[DFT-LDA] Li8TiO6 (R-3): hole mass (harmonic mean over directions) = 1.166 m_e
[DFT (PBEsol)] rhombohedral Li2NbVO6 (No. 146): hole mass (harmonic mean over directions) = 1.882 m_e
[DFT (PBE)] rhombohedral Zn2SnGeO6 (No. 146) (remark: doubtful): hole mass (harmonic mean over directions) = 2.827 m_e
[DFT (PBEsol)] beta-Si3N4, (10-10) in-plane biaxial strain of -0.5%: hole mass (harmonic mean over directions) = 1.021 m_e, energy relative to the unstrained cell = 0.934 meV/atom, mean in-plane stress, positive in tension = -2.359 GPa
[DFT (PBEsol)] Sc2InN3 (P-3m1), +2.4% shear strain between [0001] and [1-100]: hole mass (harmonic mean over directions) = 0.407 m_e
[r2SCAN+D3(BJ)] AuHO (Aem2): hole mass (harmonic mean over directions) = 0.402 m_e
[DFT (PBEsol)] Mg3In2GeO8 (Cm), on the lattice of Cd3In2GeO8 (remark: doubtful): hole mass (harmonic mean over directions) = 8.683 m_e
[DFT (PBEsol)] α-BeSO4 (remark: doubtful): hole mass (harmonic mean over directions) = 4.732 m_e
[DFT-LDA] BaTiO3 (Amm2) (remark: doubtful): hole mass (harmonic mean over directions) = 1.375 m_e
[GFN1-xTB (tight binding)] monoclinic Zr2SnPtS8 (No. 12) (remark: doubtful: the gap is so narrow that the bands may be inverted): hole mass (harmonic mean over directions) = 0.775 m_e
[DFT (PBE)] orthorhombic BaPbZr2O6 (No. 25), -3.6% [100] uniaxial strain, lateral dimensions fixed (remark: doubtful): hole mass (harmonic mean over directions) = 1.457 m_e
[DFT (PBEsol)] Pb2O3 (Cmcm), +2% uniaxial strain along [100] (remark: doubtful): hole mass (harmonic mean over directions) = 1.334 m_e
[rVV10] trigonal SnPtS4 (No. 164), (0001) in-plane biaxial strain of +1.5%: hole mass (harmonic mean over directions) = 1.045 m_e
[DFT (PBE)] monoclinic MgZnO2 (No. 8), -1.2% uniaxial deformation along [010] (remark: doubtful): hole mass (harmonic mean over directions) = 0.833 m_e
[DFT-LDA] orthorhombic SnGeSi2O8 (No. 35): hole mass (harmonic mean over directions) = 1.496 m_e
[vdW-DF-cx] tetragonal BaSrTi2O6 (No. 123) (remark: doubtful): hole mass (harmonic mean over directions) = 1.127 m_e